calcium lead niobium oxide CaPbNb₂O₆ [Amm2], uniaxial strain ε = -3% along [100] by SevenNet-l3i5 (machine-learned potential) -> energy relative to the unstrained structure 9.955 meV/atom, uniaxial stress (tension positive) -7.810 GPa
Ge₃Sn₂SiN₈ [Pm], uniaxial strain ε = +3% along [100] by DFT-PBEsol -> energy relative to the unstrained structure 5.381 meV/atom, uniaxial stress (tension positive) 4.527 GPa
indium(II) telluride-I, uniaxial strain ε = -0.75% along [110] by PET-OMAD-S (machine-learned potential) -> energy relative to the unstrained structure 0.197 meV/atom, uniaxial stress (tension positive) -0.271 GPa
Au₄Ag₅Sn₃ intermetallic [P3m1], under biaxial strain of -2.4% in the (0001) plane by PET-OMat-S (machine-learned potential) -> energy relative to the unstrained structure 7.709 meV/atom, average in-plane stress (tensile positive) -2.584 GPa
otavite (cadmium(II) carbonate) [R3̄c], under biaxial strain of -0.75% in the (101̄0) plane by DFT (r2SCAN) -> energy relative to the unstrained structure 0.668 meV/atom, average in-plane stress (tensile positive) -0.984 GPa
WS2, sheet, +4% biaxial strain in its plane by Stillinger-Weber (force field) -> energy relative to the unstrained structure 39.71 meV/atom, average in-plane stress σ_2D (+ tensile, − compressive) 5.160 N/m
TiSn₃S₄Se₄ [C2/m], uniaxial strain ε = +1.2% along [001] by DFT (r2SCAN) -> energy relative to the unstrained structure 0.803 meV/atom, uniaxial stress (tension positive) 0.932 GPa
SnGeSi₆ [R3m], under biaxial strain of +3.6% in the (0001) plane by DFT-PBE -> energy relative to the unstrained structure 29.68 meV/atom, average in-plane stress (tensile positive) 5.564 GPa
KAgBr2 [P-3m1], +1.5% biaxial strain in the (0001) plane, other dimensions held by DFT (LDA) -> energy relative to the unstrained structure 2.714 meV/atom, average in-plane stress (tensile positive) 1.045 GPa
Ru2SnSeS2 [Pc], +1% uniaxial strain along [010] by DFT-PBEsol -> energy relative to the unstrained structure 1.296 meV/atom, uniaxial stress (tension positive) 2.489 GPa
Au₂Cu₂In₃Sn intermetallic [Pmm2], under biaxial strain of +1% in the (001) plane by SevenNet-0 (machine-learned potential) -> energy relative to the unstrained structure 0.572 meV/atom, average in-plane stress (tensile positive) 0.448 GPa
InGaTe2 [I222], -1% biaxial strain in the (010) plane by MACE-MPA-0 (machine-learned potential) -> energy relative to the unstrained structure 0.909 meV/atom, average in-plane stress (tensile positive) -0.471 GPa